At the r²SCAN with HSE06 band edges level, Al on Zn's site in MgZn4S5 (space group P3m1) (site 1b at 1/3 2/3 0.7) shows a transition level above valence band (+1/0) of 3.40 eV and a transition level below conduction band (+1/0) of 0.05 eV.
At the r²SCAN with HSE06 band edges level, vanadium replacing Sn in TiSn3O8 (space group Immm, no. 71) (crystallographic site 2b, atomic coordinates (0, 0.5, 0.5)) shows a transition level above valence band (+1/0) of 1.76 eV, a transition level below conduction band (+1/0) of 2.00 eV, a transition level above valence band (0/-1) of 2.80 eV and a transition level below conduction band (0/-1) of 0.96 eV.
At the r²SCAN+rVV10 with HSE06 band edges level, Al replacing Mg (Al_Mg) in Y2MgSe4 (space group Fd-3m, no. 227) shows a transition level above valence band (+1/0) of 2.13 eV and a transition level below conduction band (+1/0) of 0.04 eV.
According to r²SCAN with HSE06 band edges, Mg replacing Ga (Mg_Ga) in RbGaCr2O8 (space group C2/m, no. 12) (remark: further charges may be stable) has a transition level above valence band (0/-1) of 1.08 eV and a transition level below conduction band (0/-1) of 2.69 eV.
According to HSE06, Al replacing Zr paired with Ca replacing Zr (Al_Zr–Ca_Zr) in monoclinic ZrO2 (space group P21/c, no. 14) (remark: the host may rearrange around Al_Zr–Ca_Zr(-1)) has a transition level above valence band (-1/-3) of 1.90 eV and a transition level below conduction band (-1/-3) of 3.30 eV.
At the HSE06 level, C on N's site in ZrNBr (space group R-3m) shows a transition level above valence band (+3/+2) of 0.32 eV, a transition level below conduction band (+3/+2) of 2.05 eV, a transition level above valence band (+2/+1) of 0.95 eV, a transition level below conduction band (+2/+1) of 1.42 eV, a transition level above valence band (+1/-1) of 0.96 eV and a transition level below conduction band (+1/-1) of 1.40 eV.
According to r²SCAN with HSE06 band edges, interstitial O in Ca(OH)Cl (space group P63mc) has a transition level above valence band (+1/0) of 0.97 eV, a transition level below conduction band (+1/0) of 5.93 eV, a transition level above valence band (0/-1) of 3.23 eV, a transition level below conduction band (0/-1) of 3.66 eV, a transition level above valence band (-1/-2) of 3.59 eV and a transition level below conduction band (-1/-2) of 3.30 eV.
At the r²SCAN with HSE06 band edges level, N replacing O (N_O) in ZnInGaO4 (space group R3m, no. 160) (site 3a: 0 0 0.1) shows a transition level above valence band (+1/0) of 0.51 eV, a transition level below conduction band (+1/0) of 2.50 eV, a transition level above valence band (0/-1) of 2.38 eV and a transition level below conduction band (0/-1) of 0.63 eV.
At the r²SCAN with HSE06 band edges level, Er on Ag's site in delafossite AgRhO2 (space group R-3m) (remark: further charges may be stable; 4f levels left out) shows a transition level above valence band (+2/+1) of 1.82 eV and a transition level below conduction band (+2/+1) of 0.29 eV.
According to HSE06, H at an interstitial site (H_i) in YInF6 (space group Fm-3m, no. 225) has a transition level above valence band (+1/-1) of 6.01 eV and a transition level below conduction band (+1/-1) of 2.28 eV.
According to HSE06, a S vacancy (V_S) in KCu4AsS4 (space group P21, no. 4) (site 2a: 0.34 0.44 0.95) (remark: further charges may be stable) has a transition level above valence band (+1/0) of 0.65 eV and a transition level below conduction band (+1/0) of 1.60 eV.
At the HSE06 level, interstitial O (O_i) in Bi4V2O11 (space group P-1, no. 2) shows a transition level above valence band (+1/0) of 0.92 eV, a transition level below conduction band (+1/0) of 2.38 eV, a transition level above valence band (0/-2) of 1.16 eV and a transition level below conduction band (0/-2) of 2.15 eV.
At the HSE06 level, Zn replacing Ga paired with interstitial Ga (Zn_Ga–Ga_i) in hexagonal GaN (remark: Zn_Ga–Ga_i(+2) has rearranged away from the named sites; Zn_Ga–Ga_i(0) has rearranged away from the named sites) shows a transition level above valence band (+2/0) of 3.14 eV and a transition level below conduction band (+2/0) of 0.05 eV.
At the HSE06 level, Cl replacing O (Cl_O) in SrSnO3 (space group Imma, no. 74) (Wyckoff site 8g, x = 0.25, y = 0.04, z = 0.25) (remark: further charges may be stable; The perfect crystal gains by a distortion that a defect or a carrier set off in another calculation, so it is probably unstable at 0 K, and these numbers are for the undistorted form) shows a transition level above valence band (+1/0) of 3.45 eV and a transition level below conduction band (+1/0) of 0.02 eV.
According to HSE06, Tl on Pb's site in Pb5Zr4TiO15 (space group Cm) (site 2a at -0.0 0 0.8) has a transition level above valence band (+1/-1) of 0.74 eV and a transition level below conduction band (+1/-1) of 3.25 eV.
At the HSE06 level, Zr replacing Sc (Zr_Sc) in Sc2Se3 (space group C2/m, no. 12) (Wyckoff site 4g, x = 0, y = 0.33, z = 0) shows a transition level above valence band (+1/0) of 1.39 eV and a transition level below conduction band (+1/0) of 0.01 eV.
According to r²SCAN with HSE06 band edges, Hf replacing Lu (Hf_Lu) in Lu(SeO3)F (space group P21/m, no. 11) has a transition level above valence band (+1/0) of 3.62 eV, a transition level below conduction band (+1/0) of 1.79 eV, a transition level above valence band (0/-1) of 3.74 eV and a transition level below conduction band (0/-1) of 1.67 eV.
At the r²SCAN with HSE06 band edges level, C replacing N (C_N) in spinel Sn3N4 shows a transition level above valence band (0/-1) of 1.26 eV and a transition level below conduction band (0/-1) of 0.38 eV.
According to DD-RSH-CAM, Bi on Ga's site in Bi25GaO39 (space group P1) (remark: further charges may be stable) has a transition level above valence band (+2/+1) of 1.75 eV, a transition level below conduction band (+2/+1) of 2.29 eV, a transition level above valence band (+1/0) of 2.05 eV and a transition level below conduction band (+1/0) of 2.00 eV.
At the r²SCAN with HSE06 band edges level, La on Ba's site in Ruddlesden-Popper Ba2ZrO4 (space group I4/mmm) (remark: further charges may be stable) shows a transition level above valence band (+1/0) of 4.60 eV and a transition level below conduction band (+1/0) of 0.01 eV.
At the HSE06 level, interstitial Ta (Ta_i) in MgTa2O6 (space group Pbcn, no. 60) (remark: further charges may be stable) shows a transition level above valence band (+2/+1) of 4.57 eV, a transition level below conduction band (+2/+1) of 1.19 eV, a transition level above valence band (+1/-1) of 4.83 eV, a transition level below conduction band (+1/-1) of 0.92 eV, a transition level above valence band (-1/-2) of 5.22 eV and a transition level below conduction band (-1/-2) of 0.54 eV.
At the DD-RSH-CAM level, I replacing Te (I_Te) in ordered Ba0.5Ca0.5Te2 (space group P4/nbm, no. 125) shows a transition level above valence band (+1/0) of 0.10 eV, a transition level below conduction band (+1/0) of 0.87 eV, a transition level above valence band (0/-1) of 0.43 eV and a transition level below conduction band (0/-1) of 0.54 eV.
At the HSE06 level, a Si vacancy (V_Si) in zircon-type HfSiO4 (remark: v_Si(+2) can rearrange into a lower defect; the host may rearrange around v_Si(+2); v_Si(0) can rearrange into a lower defect; v_Si can rearrange into a lower defect) shows a transition level above valence band (+2/0) of 0.30 eV and a transition level below conduction band (+2/0) of 6.94 eV.
At the HSE06 level, S on F's site in ThNF (space group R-3m) shows a transition level above valence band (0/-1) of 0.04 eV and a transition level below conduction band (0/-1) of 3.24 eV.